Computed values

1. Rb3SbTe4 (I-43m): GGA-PBEsol formation energy from the elements -0.6 eV atom⁻¹
2. Al5Fe (P-62m), spins ferromagnetic: rMS-RPBEl net spin moment 0.1 μB per atom
3. SnNi5Mg (P4/mmm), on the lattice of MgPd5Sn: HSE06 net spin moment 0.6 μB per atom
4. scheelite-type YVO4 (I41/a), -4.5% uniaxial strain along [001], other dimensions held: HSE06 (remark: doubtful) hole effective mass (harmonic mean over directions) 2.192 m_0